Calculated properties

disilicon dinitride oxide (Si$_{2}$N$_{2}$O), Si PKA, sinoite structure, c < b < a, PKA bonded to 3 N and 1 O, 200-atom cell, 0 K, launched about 3° off one of its bond axes, towards that neighbour, 3° from the nearest bond direction, 97° from c, impact parameter 0.1 Å to the O atom 1.6 Å ahead | r2SCAN molecular dynamics (remark: this method missed its lab check in oxides; from the kinematics of one head-on collision with a free atom) | minimum Xe ion energy to give the threshold recoil (for any lasting damage): 53.6 eV | minimum electron energy to give the threshold recoil (for any lasting damage): 306 keV